First-principles data

| Crystal | Symmetry | System | Theory | Result |
|---|---|---|---|---|
| ZnWO4 | P2/c | gap: HSE06 | the Bethe-Salpeter equation (on r2SCAN's bands) | Bethe-Salpeter binding energy Eb of the first singlet exciton 0.509 eV; energy of the first bright exciton relative to the lowest singlet exciton 0.000 meV; splitting between the lowest singlet and the first non-dark singlet 0.000 meV; total oscillator strength density of the lowest-lying bright exciton 0.53 per nm³; oscillator strength f of the lowest-energy bright exciton, maximized over light polarization 1.6 per nm³; E(S1) − E(T1) 212.5 meV |
| CuAlGeS4 | I-4 | gap: HSE06 | the Bethe-Salpeter equation (on r2SCAN's bands) | Bethe-Salpeter binding energy Eb of the first singlet exciton 0.373 eV; energy of the first bright exciton relative to the lowest singlet exciton 116 meV; splitting between the lowest singlet and the first non-dark singlet 45 meV; total oscillator strength density of the lowest-lying bright exciton 1.00 per nm³; oscillator strength f of the lowest-energy bright exciton, maximized over light polarization 3.0 per nm³; E(S1) − E(T1) 75.2 meV |
| Hf3SnO8 | P2 | - | the Bethe-Salpeter equation (on r2SCAN's bands) | Bethe-Salpeter binding energy Eb of the first singlet exciton 0.629 eV; E(S1) − E(T1) 112.0 meV; oscillator strength f of the lowest-energy bright exciton, maximized over light polarization 0.5 per nm³; total oscillator strength density of the lowest-lying bright exciton 0.16 per nm³; splitting between the lowest singlet and the first non-dark singlet 0.000 meV; energy of the first bright exciton relative to the lowest singlet exciton 0.000 meV |
| pseudowollastonite-type strontium metagermanate | - | gap: G0W0 | the Bethe-Salpeter equation (on r2SCAN's bands) | Bethe-Salpeter binding energy Eb of the first singlet exciton 0.848 eV; energy of the first bright exciton relative to the lowest singlet exciton 215 meV; splitting between the lowest singlet and the first non-dark singlet 59 meV; total oscillator strength density of the lowest-lying bright exciton 0.25 per nm³; oscillator strength f of the lowest-energy bright exciton, maximized over light polarization 0.8 per nm³; E(S1) − E(T1) 261.3 meV |
| Al2TeSe2 | I41md | - | the Bethe-Salpeter equation (on r2SCAN's bands) | Bethe-Salpeter binding energy Eb of the first singlet exciton 0.383 eV; E(S1) − E(T1) 271.1 meV; oscillator strength f of the lowest-energy bright exciton, maximized over light polarization 2.0 per nm³; total oscillator strength density of the lowest-lying bright exciton 1.36 per nm³; splitting between the lowest singlet and the first non-dark singlet 0.000 meV; energy of the first bright exciton relative to the lowest singlet exciton 154 meV |
| RbZnBr3 | No. 36 | gap: HSE06 | the Bethe-Salpeter equation (on r2SCAN's bands) | Bethe-Salpeter binding energy Eb of the first singlet exciton 0.615 eV; energy of the first bright exciton relative to the lowest singlet exciton 0.000 meV; splitting between the lowest singlet and the first non-dark singlet 0.000 meV; total oscillator strength density of the lowest-lying bright exciton 1.76 per nm³; oscillator strength f of the lowest-energy bright exciton, maximized over light polarization 5.3 per nm³; E(S1) − E(T1) 294.9 meV |
| SrGa2Se2S2 | No. 70 | - | the Bethe-Salpeter equation (on r2SCAN's bands) | Bethe-Salpeter binding energy Eb of the first singlet exciton 0.253 eV; splitting between the lowest singlet and the first non-dark singlet 253 meV |
| Ba2NdAlO5 | No. 4 | - | the Bethe-Salpeter equation (on r2SCAN's bands) | Bethe-Salpeter binding energy Eb of the first singlet exciton 0.725 eV; E(S1) − E(T1) 68.2 meV; oscillator strength f of the lowest-energy bright exciton, maximized over light polarization 0.4 per nm³; total oscillator strength density of the lowest-lying bright exciton 0.14 per nm³; splitting between the lowest singlet and the first non-dark singlet 0.000 meV; energy of the first bright exciton relative to the lowest singlet exciton 145 meV |
| KOH | P21/c | - | the Bethe-Salpeter equation (on r2SCAN's bands) | Bethe-Salpeter binding energy Eb of the first singlet exciton 1.061 eV; E(S1) − E(T1) 203.5 meV; oscillator strength f of the lowest-energy bright exciton, maximized over light polarization 4.9 per nm³; total oscillator strength density of the lowest-lying bright exciton 1.64 per nm³; splitting between the lowest singlet and the first non-dark singlet 242 meV; energy of the first bright exciton relative to the lowest singlet exciton 242 meV |
| BiMoSbO6 | No. 5 | - | the Bethe-Salpeter equation (on r2SCAN's bands) | Bethe-Salpeter binding energy Eb of the first singlet exciton 0.496 eV; splitting between the lowest singlet and the first non-dark singlet 99 meV; E(S1) − E(T1) 194.2 meV |
| magnetoplumbite-type barium hexagallate | - | - | the Bethe-Salpeter equation (on r2SCAN's bands) | Bethe-Salpeter binding energy Eb of the first singlet exciton 0.227 eV; splitting between the lowest singlet and the first non-dark singlet 63 meV |
| NdBrF2 | No. 166 | - | the Bethe-Salpeter equation (on r2SCAN's bands) | Bethe-Salpeter binding energy Eb of the first singlet exciton 0.995 eV; E(S1) − E(T1) 220.7 meV; oscillator strength f of the lowest-energy bright exciton, maximized over light polarization 10.8 per nm³; total oscillator strength density of the lowest-lying bright exciton 7.17 per nm³; splitting between the lowest singlet and the first non-dark singlet 0.000 meV; energy of the first bright exciton relative to the lowest singlet exciton 0.000 meV |
| Ba2OTe | P4/nmm | - | the Bethe-Salpeter equation (on r2SCAN's bands) | Bethe-Salpeter binding energy Eb of the first singlet exciton 0.193 eV; E(S1) − E(T1) 8.1 meV; splitting between the lowest singlet and the first non-dark singlet 160 meV; energy of the first bright exciton relative to the lowest singlet exciton 160 meV |
| LiNbO3-type magnesium metastannate | - | gap: G0W0 | the Bethe-Salpeter equation (on r2SCAN's bands) | Bethe-Salpeter binding energy Eb of the first singlet exciton 0.327 eV; energy of the first bright exciton relative to the lowest singlet exciton 0.000 meV; splitting between the lowest singlet and the first non-dark singlet 0.000 meV; total oscillator strength density of the lowest-lying bright exciton 0.51 per nm³; oscillator strength f of the lowest-energy bright exciton, maximized over light polarization 0.8 per nm³ |
| Ca2SiSe4 | No. 62 | - | the Bethe-Salpeter equation (on r2SCAN's bands) | Bethe-Salpeter binding energy Eb of the first singlet exciton 0.477 eV; E(S1) − E(T1) 126.5 meV; oscillator strength f of the lowest-energy bright exciton, maximized over light polarization 0.4 per nm³; total oscillator strength density of the lowest-lying bright exciton 0.15 per nm³; splitting between the lowest singlet and the first non-dark singlet 0.000 meV; energy of the first bright exciton relative to the lowest singlet exciton 415 meV |
| B2 calcia | - | - | the Bethe-Salpeter equation (on r2SCAN's bands) | Bethe-Salpeter binding energy Eb of the first singlet exciton 0.445 eV; E(S1) − E(T1) 11.9 meV; oscillator strength f of the lowest-energy bright exciton, maximized over light polarization 3.0 per nm³; total oscillator strength density of the lowest-lying bright exciton 3.04 per nm³; splitting between the lowest singlet and the first non-dark singlet 0.000 meV; energy of the first bright exciton relative to the lowest singlet exciton 0.000 meV |
| Sr3Hf2O7 | No. 68 | - | the Bethe-Salpeter equation (on r2SCAN's bands) | Bethe-Salpeter binding energy Eb of the first singlet exciton 0.606 eV; E(S1) − E(T1) 59.8 meV; oscillator strength f of the lowest-energy bright exciton, maximized over light polarization 2.2 per nm³; total oscillator strength density of the lowest-lying bright exciton 0.73 per nm³; splitting between the lowest singlet and the first non-dark singlet 0.000 meV; energy of the first bright exciton relative to the lowest singlet exciton 0.000 meV |
| AlGeO3 | No. 162 | gap: G0W0 | the Bethe-Salpeter equation (on r2SCAN's bands) | Bethe-Salpeter binding energy Eb of the first singlet exciton 0.506 eV; energy of the first bright exciton relative to the lowest singlet exciton 0.000 meV; splitting between the lowest singlet and the first non-dark singlet 0.000 meV; total oscillator strength density of the lowest-lying bright exciton 3.37 per nm³; oscillator strength f of the lowest-energy bright exciton, maximized over light polarization 10.1 per nm³; E(S1) − E(T1) 527.1 meV |
| CaHgO2 | R-3m | - | the Bethe-Salpeter equation (on r2SCAN's bands) | Bethe-Salpeter binding energy Eb of the first singlet exciton 1.018 eV; energy of the first bright exciton relative to the lowest singlet exciton 549 meV; splitting between the lowest singlet and the first non-dark singlet 261 meV; total oscillator strength density of the lowest-lying bright exciton 0.24 per nm³; oscillator strength f of the lowest-energy bright exciton, maximized over light polarization 0.7 per nm³; E(S1) − E(T1) 439.7 meV |
| Li4Sr3Si2N6 | No. 12 | gap: HSE06 | the Bethe-Salpeter equation (on r2SCAN's bands) | Bethe-Salpeter binding energy Eb of the first singlet exciton 0.345 eV; energy of the first bright exciton relative to the lowest singlet exciton 0.000 meV; splitting between the lowest singlet and the first non-dark singlet 0.000 meV; total oscillator strength density of the lowest-lying bright exciton 0.61 per nm³; oscillator strength f of the lowest-energy bright exciton, maximized over light polarization 1.8 per nm³; E(S1) − E(T1) 24.9 meV |
| disodium metasilicate (Na2SiO3) | No. 36 | - | the Bethe-Salpeter equation (on r2SCAN's bands) | Bethe-Salpeter binding energy Eb of the first singlet exciton 1.291 eV; E(S1) − E(T1) 221.4 meV; oscillator strength f of the lowest-energy bright exciton, maximized over light polarization 1.5 per nm³; total oscillator strength density of the lowest-lying bright exciton 0.49 per nm³; splitting between the lowest singlet and the first non-dark singlet 0.000 meV; energy of the first bright exciton relative to the lowest singlet exciton 0.000 meV |
| LiInGe2O6 | No. 15 | - | the Bethe-Salpeter equation (on r2SCAN's bands) | Bethe-Salpeter binding energy Eb of the first singlet exciton 0.427 eV; E(S1) − E(T1) 96.2 meV; oscillator strength f of the lowest-energy bright exciton, maximized over light polarization 2.0 per nm³; total oscillator strength density of the lowest-lying bright exciton 0.671 per nm³; splitting between the lowest singlet and the first non-dark singlet 0.000 meV; energy of the first bright exciton relative to the lowest singlet exciton 0.000 meV |
| GaAl3O6 | No. 2 | - | the Bethe-Salpeter equation (on r2SCAN's bands) | Bethe-Salpeter binding energy Eb of the first singlet exciton 0.539 eV; oscillator strength f of the lowest-energy bright exciton, maximized over light polarization 3.26 per nm³; total oscillator strength density of the lowest-lying bright exciton 1.09 per nm³; splitting between the lowest singlet and the first non-dark singlet 0.000 meV; energy of the first bright exciton relative to the lowest singlet exciton 0.000 meV |
| Sr3Lu4O9 | R32 | - | the Bethe-Salpeter equation (on r2SCAN's bands) | Bethe-Salpeter binding energy Eb of the first singlet exciton 0.410 eV; oscillator strength f of the lowest-energy bright exciton, maximized over light polarization 1.5 per nm³; total oscillator strength density of the lowest-lying bright exciton 0.49 per nm³; splitting between the lowest singlet and the first non-dark singlet 0.000 meV; energy of the first bright exciton relative to the lowest singlet exciton 0.000 meV |